{"formula": "InGaZnO4 in the amorphous state", "case": "Ga atom (bonded to 4 O; 3.81 Å from the defect) at an O vacancy holding two H (charge 0; as two H on metals; the missing O was bonded to 1 Ga and 2 Zn; nearest metals Zn at 1.5 Å, Zn at 2.7 Å, Zn at 2.8 Å, Zn at 3.5 Å and Ga at 3.5 Å)", "xc": "HSE06 on r²SCAN geometries", "remark": "such values missed their lab check; a learned potential made the glass; the structure isn't a minimum in HSE06; includes a lasting rearrangement of the glass", "⁷¹Ga quadrupolar coupling constant C_Q [MHz]": 14.8}